Task: estimate the r2SCAN result for oxygen vacancy with incorporated fluorine near the interface between amorphous Al2O3 and the amorphous InGaZn4O7 beneath it (6.4 Å into the a-InGaZn4O7 from interface 1) (remark: one site in one model; a lower structure may be missing; not checked against measurements).
Answer: binding energy of F relative to interstitial F at 7.0 Å into the amorphous InGaZn4O7, positive for bound, EF at the a-InGaZn4O7 VBM 1.35 eV and F binding energy relative to interstitial F 7.0 Å into a-InGaZn4O7, positive if bound, EF at midgap of a-InGaZn4O7 1.35 eV